{"compound": "Nb4C3", "space_group": "R3m", "method": "r²SCAN", "L*": 78, "CIELAB a* (+ red, − green)": 1, "b* (CIELAB color)": 5, "C*": 5}